third transition state in the aqueous oxidation of the Ge-Si bond of Ge(OH)2F-SiH3 (a cluster model of SiGe) by HO2⁻, 3 further explicit waters, etchant at 1 mol/L, multistep oxidation; at this point: Ge-O forms, Ge-Si breaks, O-O breaks and H transfer; ωB97M-V/SMD//B3LYP-D4; Wiberg bond index of the Ge–Si bond to the leaving group 0.35; central Ge atomic charge (IAO) 1.10 e; IAO atomic charge on the departing Si atom 0.83 e; WBI of the forming Ge–O bond 0.21